Simulation summary

TaCuGe (P4/nmm) by GGA-PBEsol => E_f -0.3 eV atom⁻¹
CN (No. 58), (010) biaxial strain, ε = -1.5% by GGA-PBEsol => V/N 6 A^3/atom
VMn3Ge2C2 (No. 156) by PET-OMat-S (machine-learned potential) => K_0 164 GPa
NaAuHPS4 (No. 1) by GGA-PBEsol => V/N 23 A^3/atom
ZnPtO3 (No. 161) by MACE-MPA-0 (machine-learned potential) => K_0 189 GPa
InAl4Sb4As (Cm) by r²SCAN-L => effective mass of electrons 0.26 m_0
KMg4PAs2 (P4/mmm) by GGA-PBEsol (remark: doubtful) => mean high-frequency relative permittivity 7.763, lattice thermal conductivity at 300 K, averaged over x, y and z 1.713 W m-1 K-1, in-plane (⊥ c) lattice thermal conductivity at 300 K 2.336 W m-1 K-1, κ_ph ∥ c at 300 K 0.467 W m-1 K-1, isotropic average of the lattice thermal conductivity tensor at 300 K in the absence of isotopic disorder 1.753 W m-1 K-1, static refractive index n(0) averaged over directions 2.786
PtTiNb2S8 (No. 156), (0001) biaxial strain, ε = +1.2% by DFT-LDA => DOS within ~0.4 eV of E_F 0.412 states/eV per atom, elastic strain energy 3.308 meV atom⁻¹, mean in-plane normal stress in the tension-positive convention 2.367 GPa
NbS2F2 (No. 2), at a pressure of 1 GPa by HSE06+D3(BJ) => calculated band gap 2.6 eV
Ti4Si3C (No. 221) by r2SCAN meta-GGA (remark: doubtful: the cell and its end members may not have kept one structure) => energy of mixing ΔE_mix (reference states: TiC and TiSi, both in space group Fm-3m) 300.3 meV atom⁻¹
TaAl4 (I4/m) by HSE06 hybrid DFT => E_f -0.2 eV atom⁻¹
ordered Sc0.5Al0.5N (No. 160), at a pressure of 8 GPa by r2SCAN meta-GGA (remark: doubtful) => effective mass of electrons 1.65 m_0